Simulation summary

formula & symmetry & theory & result \\
\hline
O3-NaTiS2 & R-3m & r2SCAN meta-GGA & bulk modulus B_0 64 GPa \\
Al₂NbZr₃ & P-3m1 & r2SCAN meta-GGA & atomic volume 19.7 Å^3/atom \\
PtCa₂Si₂ & C2/m & r2SCAN meta-GGA & position of the reflectivity dip 530 nm; reflectance at the dip minimum 39 % \\
InZn₃Ag₄ & Immm & r2SCAN meta-GGA & density of states at the Fermi level 0.21 per eV per atom \\
Sn₄Zn₃MgBa₂ & P-4m2 & r2SCAN meta-GGA & average imaginary part of the interband relative permittivity (800–2500 nm) 15 \\
AuTi₃H₃ & Pm-3n & r2SCAN meta-GGA & average Bader volume of Ti 10.1 Å^3; average Bader volume of Au 27.1 Å^3; average Bader volume of H 5.2 Å^3 \\
Zr4IrSi & P4/mcc & r2SCAN meta-GGA & interband part of Im ε(ω) at a photon energy of 0.5 eV 89; interband part of Im ε(ω) at a photon energy of 0.75 eV 50; interband part of Im ε(ω) at a photon energy of 1 eV 38; interband part of Im ε(ω) at a photon energy of 1.25 eV 38; interband part of Im ε(ω) at a photon energy of 1.5 eV 27; interband part of Im ε(ω) at a photon energy of 2 eV 20 \\
IrRhCaAs₂ & I-4m2 & r2SCAN meta-GGA & plasma frequency 4.22 eV; rms band velocity at the Fermi level 5.92 ×10⁵ m/s; bulk resistivity × electron mean free path 17.0 ×10⁻¹⁶ Ω m²; minimum plasma frequency 4.06 eV; largest principal plasma frequency 4.51 eV; resistivity × MFP along the best axis 15.5 ×10⁻¹⁶ Ω m² \\